First-principles data

[PET-MAD-S 1.6 (machine-learned potential)] CuGePS (space group R3m): volume per atom = 18.8 Å³/atom